Computed values

Compound, Symmetry, Method, Result
CrCuO6Sb, No. 102, r2SCAN+U, electron density of states mass 2.4 m_e; effective density of conduction states at 300 K 9.4e+19 per cm³; distance to the next conduction band of its spin 0.06 eV; distance to the conduction bottom of the other spin 2.09 eV; hole mass 5.0 m_e; hole density of states mass 7.1 m_e
La6Mg22Al intermetallic, No. 225, DFT-r2SCAN, "electrons per atom (filled shells, La 5d) 2.8; band centre from the Fermi level (filled shells, La 5d) -1.08 eV; electrons per atom (filled shells, La 4f) 0.1; band centre from the Fermi level (filled shells, La 4f) -0.73 eV; electrons per atom (filled shells, Al 3p) 3.4; band centre from the Fermi level (filled shells, Al 3p) -2.32 eV"